{"compound": "ZrPd2Cu(100) surface", "space_group": "Pmmn", "system": "9.1 Å slab", "method": "r2SCAN meta-GGA", "specific surface energy [J m-2]": 1.68}
{"compound": "Ag2SnTe3(010) surface", "space_group": "Fdd2", "system": "6.8 Å slab", "method": "HSE06 hybrid DFT", "WF [eV]": 5.22}
{"compound": "BaAgSbSe3", "space_group": "P21/m", "method": "optB88-vdW", "remark": "doubtful: it includes the strain energy of another functional's geometry", "heat of formation [eV per atom]": -0.91}
{"compound": "VPdS2", "space_group": "P-6m2", "method": "HSE06 hybrid DFT", "remark": "doubtful: it includes the strain energy of another functional's geometry", "heat of formation [eV per atom]": -0.86}